{"formula": "La3BeInS7", "sg": "P63", "case": "(10-11) surface", "xc": "r2SCAN meta-GGA", "remark": "may be polar", "E_surf [J/m²]": 0.60}